First-principles data

compound, case, method, remark, result
reaction in water with reactants H3PO4 and Ge(OH)3(OGeH3) and products P(O)(OH)2(OGe(OH)3) and GeH3(OH), "undissociated molecules at 1 mol/L in pure water, no explicit solvent", r²SCAN-D4/SMD//B3LYP-D4, checked against only a few measurements, change in Gibbs energy on reaction at 25 °C 5.0 kJ/mol
reaction between HCl and Zn(OH)(OSn(OH)3)(H2O)2 in water yielding Sn(OH)4 and ZnCl(OH)(H2O)2, "undissociated molecules at 1 mol/L in pure water, no explicit solvent", LC-ωPBE-D3(BJ)/SMD//B3LYP-D4, checked against only a few measurements, change in Gibbs energy on reaction at 25 °C -106.9 kJ/mol
Si(OH)3(NHCH3) + H3PO4 → CH3(NH2) + Si(OH)3(OP(O)(OH)2) in aqueous solution, "undissociated molecules at 1 mol/L in pure water, no explicit solvent", ωB97M-V/SMD//B3LYP-D4, checked against only a few measurements, change in Gibbs energy on reaction at 25 °C -43.8 kJ/mol; ΔE_rxn (electronic) -52.8 kJ/mol
conversion of Si(OH)2(CH3)(OSi(OH)3) and H2O into Si(OH)3(CH3) and Si(OH)4 in water, "undissociated molecules at 1 mol/L in pure water, no explicit solvent", LC-ωPBE-D3(BJ)/SMD//B3LYP-D4, checked against only a few measurements, change in Gibbs energy on reaction at 25 °C 5.9 kJ/mol
the aqueous reaction HF + SiF(GeH3)3 → SiF2(GeH3)2 + GeH4, "undissociated molecules at 1 mol/L in pure water, no explicit solvent", ωB97M-V/SMD//B3LYP-D4, checked against only a few measurements; the continuum hydrates HF too weakly, change in Gibbs energy on reaction at 25 °C -117.3 kJ/mol; ΔE_rxn (electronic) -107.8 kJ/mol
aqueous-phase reaction between Br2 and In(OH)2(NH2)(H2O) forming NH2Br and InBr(OH)2(H2O), "undissociated molecules at 1 mol/L in pure water, no explicit solvent", ωB97M-V/SMD//B3LYP-D4, checked against only a few measurements, change in Gibbs energy on reaction at 25 °C -22.7 kJ/mol; ΔE_rxn (electronic) -21.3 kJ/mol
aqueous reaction HF + H8O12Si4 (SMILES O[Si]1(O)O[Si](O)(O)O[Si](O)(O)O[Si](O)(O)O1) → Si(OH)3(OSi(OH)2(OSi(OH)2(OSiF(OH)2))), "undissociated molecules at 1 mol/L in pure water, no explicit solvent", PBE0-D3(BJ)/SMD//B3LYP-D4, checked against only a few measurements; the continuum hydrates HF too weakly, change in Gibbs energy on reaction at 25 °C -16.8 kJ/mol
aqueous-phase reaction between HF and Si(NH2)2(SiH3)(NHSiH3) forming SiH3(NH2) and SiF(NH2)2(SiH3), "undissociated molecules at 1 mol/L in pure water, no explicit solvent", DLPNO-CCSD(T)/CBS//B3LYP-D4 plus ωB97M-V/SMD solvation, checked against only a few measurements; the continuum hydrates HF too weakly, change in Gibbs energy on reaction at 25 °C -79.5 kJ/mol
aq. reaction forming GeF2(OH)2 plus Ge(OH)4 from H2O plus Ge(OH)3(OGeF2(OH)), "undissociated molecules at 1 mol/L in pure water, no explicit solvent", ωB97M-V/C-PCM//B3LYP-D4, checked against only a few measurements, change in Gibbs energy on reaction at 25 °C -3.8 kJ/mol
the aqueous reaction CH3C(O)OOH + SiF3(CH3) → CH3COOH + SiF3(OCH3), "undissociated molecules at 1 mol/L in pure water, no explicit solvent", DLPNO-CCSD(T)/CBS//B3LYP-D4 plus ωB97M-V/SMD solvation, checked against only a few measurements, change in Gibbs energy on reaction at 25 °C -319.1 kJ/mol
aqueous-phase reaction between H2O2 and Ge(SiH3)4 forming H2O and Ge(SiH3)3(OSiH3), "undissociated molecules at 1 mol/L in pure water, no explicit solvent", r²SCAN-D4/SMD//B3LYP-D4, checked against only a few measurements, change in Gibbs energy on reaction at 25 °C -389.4 kJ/mol
the aqueous reaction CH3C(O)OOH + Si(OH)3(CH3) → CH3COOH + Si(OH)3(OCH3), "undissociated molecules at 1 mol/L in pure water, no explicit solvent", DLPNO-CCSD(T)/CBS//B3LYP-D4 plus ωB97M-V/SMD solvation, checked against only a few measurements, change in Gibbs energy on reaction at 25 °C -336.8 kJ/mol
aqueous-phase reaction between CH3C(O)OOH and SiH2F(SiH3) forming CH3COOH and SiH2F(OSiH3), "undissociated molecules at 1 mol/L in pure water, no explicit solvent", DLPNO-CCSD(T)/CBS//B3LYP-D4 plus ωB97M-V/SMD solvation, checked against only a few measurements, change in Gibbs energy on reaction at 25 °C -546.9 kJ/mol
aqueous reaction CH3C(O)OOH + H14OSi9 (SMILES O[Si]12[SiH2][SiH]3[SiH2][SiH]([SiH2][SiH]1[SiH2]3)[SiH2]2) → CH3COOH + H14O2Si9 (SMILES O[Si]12O[SiH]3[SiH2][SiH]([SiH2][SiH]([SiH2]3)[SiH2]1)[SiH2]2), "undissociated molecules at 1 mol/L in pure water, no explicit solvent", PBE0-D3(BJ)/SMD//B3LYP-D4, checked against only a few measurements, change in Gibbs energy on reaction at 25 °C -481.5 kJ/mol
the aqueous reaction CH3C(O)OOH + SiH2(OH)(SiH2PH2) → CH3COOH + SiH2(OH)(OSiH2PH2), "undissociated molecules at 1 mol/L in pure water, no explicit solvent", LC-ωPBE-D3(BJ)/SMD//B3LYP-D4, checked against only a few measurements, change in Gibbs energy on reaction at 25 °C -528.3 kJ/mol
aqueous [SiH(OH)(BH3)(SiH3)]⁻ → [Si(OH)2(BH3)(SiH3)]⁻ conversion by H2O2 with release of H2O, "undissociated molecules at 1 mol/L in pure water, no explicit solvent", DLPNO-CCSD(T)/CBS//B3LYP-D4 plus ωB97M-V/SMD solvation, checked against only a few measurements, change in Gibbs energy on reaction at 25 °C -443.2 kJ/mol
aqueous-phase reaction between H2O and Ge(SiH3)2(OSiH3)2 forming Ge(OH)(SiH3)(OSiH3)2 and SiH4, "undissociated molecules at 1 mol/L in pure water, no explicit solvent", LC-ωPBE-D3(BJ)/SMD//B3LYP-D4, checked against only a few measurements, change in Gibbs energy on reaction at 25 °C -32.3 kJ/mol
aqueous-phase reaction between HCl and Si2H6 forming SiH3Cl and SiH4, "undissociated molecules at 1 mol/L in pure water, no explicit solvent", DLPNO-CCSD(T)/CBS//B3LYP-D4 plus ωB97M-V/SMD solvation, checked against only a few measurements, change in Gibbs energy on reaction at 25 °C -85.0 kJ/mol
aqueous-phase reaction between H2O2 and SiH(OH)(AsH2)(SiH3) forming H2O and Si(OH)2(AsH2)(SiH3), "undissociated molecules at 1 mol/L in pure water, no explicit solvent", DLPNO-CCSD(T)/CBS//B3LYP-D4 plus ωB97M-V/SMD solvation, checked against only a few measurements, change in Gibbs energy on reaction at 25 °C -446.7 kJ/mol
aq. reaction forming Sn(OH)2(CH3)(NH2) plus Sn(OH)3(CH3) from NH3 plus Sn(OH)2(CH3)(OSn(OH)2(CH3)), "undissociated molecules at 1 mol/L in pure water, no explicit solvent", LC-ωPBE-D3(BJ)/SMD//B3LYP-D4, checked against only a few measurements, change in Gibbs energy on reaction at 25 °C 16.4 kJ/mol
aq. reaction forming GeF(OH)3 plus Ge(OH)4 from H2O plus Ge(OH)3(OGeF(OH)2), "undissociated molecules at 1 mol/L in pure water, no explicit solvent", ωB97M-V/C-PCM//B3LYP-D4, checked against only a few measurements, change in Gibbs energy on reaction at 25 °C -3.8 kJ/mol
aqueous-phase reaction between H2O2 and Si(OH)3(GeH3) forming H2O and Si(OH)3(OGeH3), "undissociated molecules at 1 mol/L in pure water, no explicit solvent", ωB97M-V/SMD//B3LYP-D4, checked against only a few measurements, change in Gibbs energy on reaction at 25 °C -469.8 kJ/mol; ΔE_rxn (electronic) -487.4 kJ/mol
the aqueous reaction H2O + SiH3(GeH3) → SiH3(OH) + GeH4, "undissociated molecules at 1 mol/L in pure water, no explicit solvent", LC-ωPBE-D3(BJ)/SMD//B3LYP-D4, checked against only a few measurements, change in Gibbs energy on reaction at 25 °C -59.4 kJ/mol
aqueous-phase reaction between H2O and GeH(GeH3)3 forming GeH4 and GeH(OH)(GeH3)2, "undissociated molecules at 1 mol/L in pure water, no explicit solvent", PBE0-D3(BJ)/SMD//B3LYP-D4, checked against only a few measurements, change in Gibbs energy on reaction at 25 °C 26.7 kJ/mol
aqueous reaction H2O + In(OH)2(OIn(OH)2(H2O))(H2O) → In(OH)3(H2O) + In(OH)3(H2O), "undissociated molecules at 1 mol/L in pure water, no explicit solvent", ωB97M-V/C-PCM//B3LYP-D4, checked against only a few measurements, change in Gibbs energy on reaction at 25 °C 39.4 kJ/mol
aqueous-phase reaction between H2O2 and SiH(GeH3)(SiH3)2 forming H2O and SiH(GeH3)(SiH3)(OSiH3), "undissociated molecules at 1 mol/L in pure water, no explicit solvent", DLPNO-CCSD(T)/CBS//B3LYP-D4 plus ωB97M-V/SMD solvation, checked against only a few measurements, change in Gibbs energy on reaction at 25 °C -487.8 kJ/mol
aq. reaction forming V(O)(OH)3 plus V(O)(OH)2(OOH) from H2O2 plus V(O)(OH)2(OV(O)(OH)2), "undissociated molecules at 1 mol/L in pure water, no explicit solvent", DLPNO-CCSD(T)/CBS//B3LYP-D4 plus ωB97M-V/SMD solvation, checked against only a few measurements; a large T1 diagnostic, change in Gibbs energy on reaction at 25 °C 17.0 kJ/mol
aqueous reaction CH3C(O)OOH + H13FSi9 (SMILES F[Si]12[SiH2][SiH]3[SiH2][SiH]([SiH2][SiH]1[SiH2]3)[SiH2]2) → CH3COOH + H13FOSi9 (SMILES F[Si]12O[SiH2][SiH]3[SiH2][SiH]([SiH2][SiH]1[SiH2]3)[SiH2]2), "undissociated molecules at 1 mol/L in pure water, no explicit solvent", ωB97M-V/C-PCM//B3LYP-D4, checked against only a few measurements, change in Gibbs energy on reaction at 25 °C -511.4 kJ/mol
aqueous-phase reaction between HF and Si(OH)2(NHSiH3)(CH2SiH3) forming SiH3(NH2) and SiF(OH)2(CH2SiH3), "undissociated molecules at 1 mol/L in pure water, no explicit solvent", LC-ωPBE-D3(BJ)/SMD//B3LYP-D4, checked against only a few measurements; the continuum hydrates HF too weakly, change in Gibbs energy on reaction at 25 °C -70.3 kJ/mol
the aqueous reaction HF + In(OH)2(NHIn(OH)2(H2O))(H2O) → In(OH)2(NH2)(H2O) + InF(OH)2(H2O), "undissociated molecules at 1 mol/L in pure water, no explicit solvent", r²SCAN-D4/SMD//B3LYP-D4, checked against only a few measurements; the continuum hydrates HF too weakly, change in Gibbs energy on reaction at 25 °C -46.2 kJ/mol
the aqueous reaction CH3C(O)OOH + GeHF2(SiH3) → CH3COOH + GeHF2(OSiH3), "undissociated molecules at 1 mol/L in pure water, no explicit solvent", ωB97M-V/SMD//B3LYP-D4, checked against only a few measurements, change in Gibbs energy on reaction at 25 °C -444.5 kJ/mol; ΔE_rxn (electronic) -452.0 kJ/mol
aqueous-phase reaction between H2O2 and SiF2(OH)(OSiH3) forming SiF2(OH)(OOH) and SiH3(OH), "undissociated molecules at 1 mol/L in pure water, no explicit solvent", ωB97M-V/SMD//B3LYP-D4, checked against only a few measurements, change in Gibbs energy on reaction at 25 °C 36.4 kJ/mol; ΔE_rxn (electronic) 40.2 kJ/mol